* Zr2TaSe2S3Te in Cm, No. 8: r2SCAN+rVV10 V/N 24.1 Å^3/atom
* TaCl4 in C2/m, No. 12, neutral Ta(i), supercell of 40 atoms: LDA total spin magnetic moment of the cell 0.998 Bohr magnetons, maximum spin magnetic moment on a single atom 0.181 Bohr magnetons
* Zr2PdNi3Al2 in P3m1, No. 156, neutral V(Zr) (next to 6 Al, 7 Ni and 1 Pd), vs. pure elements, 32 atoms/cell: optB88-vdW (remark: doubtful: it includes the strain energy of another functional's geometry) ΔEf 3.88 eV
* Mn4CuAl5 in P4/mmm, (110) surface, 7.8 Å film: r2SCAN density of states N(E) averaged over approximately EF ± 0.2 eV 0.470 states/eV per atom, degree of spin polarisation around EF -44.33 %, maximum spin magnetic moment on a single atom 3.842 Bohr magnetons
* Zn6S3Se2Te in Cm, No. 8, neutral Te(i), vs. pure elements, 36 atoms/cell: mBEEF (remark: doubtful: it includes the strain energy of another functional's geometry) ΔEf 3.24 eV
* Nb2WReSe8 in Pmm2, neutral Re-on-Se antisite (site 4 of 4), 24-atom cell, from the pure elements: HSE06 (remark: doubtful: it includes the strain energy of another functional's geometry) ΔEf 4.56 eV
* Mg3ZnCd2Se3Te3 in Cm, No. 8: HSE06 V/N 29.8 Å^3/atom
* CoNiCu3Al5 in P4mm, No. 99, (1 1 0) face, 4.1 Å thick layer: LDA (remark: doubtful: it includes the strain energy of another functional's geometry) surface energy γ 1.69 J m⁻²
* orthorhombic BaTiO3, As(Ti), sublattice concentration 1/6: vdW-DF-C09 (remark: doubtful) total spin magnetic moment of the cell 0.332 Bohr magnetons, maximum spin magnetic moment on a single atom 0.093 Bohr magnetons
* CaZn3Ge2 in C2/m, No. 12, (1 1 0) face, 7.8 Å thick layer: PBEsol density of states N(E) averaged over approximately EF ± 0.2 eV 0.236 states/eV per atom
* Ti7Ni6 in R-3m: MEAM (force field) lowest ω_opt(Γ) (< 0 if imaginary) 66.46 cm^-1
* Y2Se3 in Fddd, No. 70, (0 0 1) face, 6.0 Å thick layer: SG4 calculated band gap 1.73 eV